| Crystal | Symmetry | System | Theory | Remark | Surface energy [J/m²] |
|---|---|---|---|---|---|
| LaSnO | P4/nmm | (201) surface | r2SCAN+rVV10 | - | 0.9 |
| (11-20) O6 Y3 Zr1 surface | R-3 | - | r2SCAN+rVV10 | may be polar | 1.2 |
| (11-1) Na16 Rb8 S1 Sb8 Se31 surface | Cm | - | r2SCAN | - | 0.3 |
| (100) K2 O8 Pt3 surface | C2/m | - | r2SCAN | - | 0.3 |
| (001) As2 O1 Zr6 surface | C2/m | - | r2SCAN | - | 1.9 |
| AgC4N3 (silver tricyanomethanide) | Ima2 | (110) face | r2SCAN+rVV10 | - | 0.3 |
| (001) Ir5 Mn1 surface | C2/m | - | r2SCAN | - | 2.3 |
| NaCd4As3 | R-3m | (10-11) surface | r2SCAN | - | 0.5 |
| (110) tetragonal Nb5Ge3 surface | - | - | r2SCAN+rVV10 | - | 2.6 |
| (100) Bi2 S1 Te2 surface | Pnma | - | r2SCAN+rVV10 | - | 0.2 |
| Y2AgTl | Fm-3m | (111) surface | r2SCAN | - | 1.1 |
| (100) Nb3 Se8 W1 surface | Cm | - | r2SCAN+rVV10 | - | 0.2 |
| (100) In1 O1 Ti3 surface | Pm-3m | - | r2SCAN | - | 1.5 |
| (010) Ca1 Ge1 surface | Cmcm | - | PBEsol | - | 0.5 |
| (102) Nd1 P2 Rh2 surface | P4/nmm | - | r2SCAN | - | 1.2 |
| (001) Au5 In1 K3 surface | Imma | - | r2SCAN | - | 0.5 |
| (112) Ge4 W3 surface | I4/mmm | - | r2SCAN | - | 1.8 |
| (170) Ca1 Pd1 Sn2 surface | Cmcm | - | r2SCAN | - | 0.7 |
| (110) Co2 Si1 Zn1 surface | Fm-3m | non-spin-polarized | PBEsol | - | 1.9 |
| (201) Cs3 Ge1 Te3 surface | C2/c | - | r2SCAN+rVV10 | - | 0.3 |
| (110) L12 Fe3Ga surface | - | - | r2SCAN | - | 2.3 |
| (101) Cu2 Sn1 Te3 surface | Imm2 | - | r2SCAN | - | 0.3 |
| LaNiGa | P21/c | (011) surface, no spin | r2SCAN | - | 1.2 |
| ScO | Fm-3m | (100) surface | r2SCAN | - | 1.1 |
| L12 Pt3Ag | Pm-3m | (211) surface | r2SCAN | - | 1.7 |
| (211) Mg1 Rh3 surface | Pm-3m | - | r2SCAN | - | 2.0 |
| (111) Cu1 Ni4 U1 surface | F-43m | - | r2SCAN | - | 2.1 |
| Ag16Cu8PtO4(PO4)7 | P1 | (012) surface | r2SCAN | - | 0.5 |
| HfNb2Mo | F-43m | (210) surface | r2SCAN | - | 2.3 |
| (001) Hf5 Mn1 Ru4 surface | P4/mmm | - | r2SCAN | - | 1.9 |
| (10-13) Pt1 S1 Se1 surface | P3m1 | - | r2SCAN+rVV10 | may be polar | 0.8 |
| (103) Ge2 Mn2 Tb1 surface | I4/mmm | - | r2SCAN | - | 1.0 |